Calculated properties

Formula; System; Functional; Remark; Areal density of contacts from the film's O to the electrode's C [per nm²]; Shortest length of contacts from the film's O to the electrode's C [Å]; Mean length of contacts from the film's O to the electrode's C [Å]; Areal density of contacts from the film's Mg to the electrode's C [per nm²]; Shortest length of contacts from the film's Mg to the electrode's C [Å]; Mean length of contacts from the film's Mg to the electrode's C [Å]
short-circuited TaC(111)/Zn0.67Mg0.33O(0001)/TaC(111) capacitor with a wurtzite film and C-terminated electrodes; abrupt single-domain model, film of 8 cation layers, zigzag-chain ordering of the minority cation, NaCl-type TaC coherently strained to the film, at the interface where P points from the electrode into the film; r2SCAN+rVV10; not checked against measurements; 11.0; 1.51; 1.51; 7.3; 2.60; 2.60